Compound	Symmetry	Method	Result
KPd$_2$Pb	No. 59	DFT (r2SCAN)	bulk modulus 27 GPa
Cs$_5$Te$_3$	No. 87	DFT (r2SCAN)	electronic permittivity by r2SCAN 4.06
LaZn$_5$(10-10) slab	No. 191	DFT (r2SCAN)	surface energy 1.12 J/m²
MgNi4As2	P42/mnm	DFT (r2SCAN)	calculated band gap 0.00 eV